MgCd5Se2Te4 (P3m1), neutral Se vacancy (site 1 of 2), 36-atom cell, from the pure elements
functional: r²SCAN+D3(BJ)-ATM
E_f: 3.25 eV